Calculated properties

Hf4CuN2S (space group P-6m2)
functional: HISS
average DOS within approximately ±0.2 eV of the Fermi level: 0.229 states/eV per atom